Simulation summary

Tl2La2PaS6 (space group C2/m) was studied in r²SCAN+rVV10, where its m_e* equals 3.30 m_e.

Within r²SCAN+U+rVV10, tetragonal V3As2O9 (space group P4bm) is found to have a m_e* of 6.00 m_e.

RbMnAtO6 (space group P312) was studied in r2SCAN, where its m_e* equals 1.60 m_e.

trigonal Rb3SrHg2F9 (space group P-3m1) was studied in r2SCAN, where its m_e* equals 0.56 m_e.

Within r2SCAN, SrEu2V2O8 (space group R-3m) is found to have a m_e* of 2.40 m_e.

Within r²SCAN+U, Sr2YMoO6 double perovskite is found to have a m_e* of 1.10 m_e.

Within r2SCAN, monoclinic Ba2YV3O11 (space group P2_1/c) is found to have a m_e* of 6.60 m_e.

Within r²SCAN+U, rhombohedral BiMn2InO6 (space group R3) is found to have a m_e* of 1.30 m_e.

monoclinic Ba(O2)F (space group Cm) was studied in r2SCAN, where its m_e* equals 3.20 m_e.

Within r²SCAN+rVV10, (O2)AuF6 (space group P-1) is found to have a m_e* of 12.00 m_e.

Within r2SCAN, rhombohedral LiHoS2 (space group R-3m) is found to have a m_e* of 0.47 m_e.

Within r2SCAN, rhombohedral InAsO3 (space group R3m) is found to have a m_e* of 0.50 m_e.

orthorhombic UO2Cl (space group Cmcm) was studied in r²SCAN+rVV10, where its m_e* equals 17.00 m_e.

rhombohedral NaSc2PaS6 (space group R3) was studied in r2SCAN, where its m_e* equals 10.00 m_e.

monoclinic MgNi2O4 (space group Cm) was studied in r²SCAN+U, where its m_e* equals 1.10 m_e.

Within r2SCAN, Pr(HCO2)3 (space group R3m) is found to have a m_e* of 1.40 m_e.